Simulation summary

According to rev-vdW-DF2, the (001) surface of RuO2 [P42/mnm] (10.8 Å film) has a workfunction of 4.6 eV. In the lab, RuO2 (P42/mnm) shows a work function of 4.95 eV (uniformly oxidised above 600 C). At the BLYP level, a neutral N vacancy (site 3 of 6) in InAl5N6 [Cm] (36-atom cell) (remark: doubtful) shows a total spin moment per cell of 0.423 Bohr magnetons and a maximum atom-resolved spin moment of 0.104 Bohr magnetons.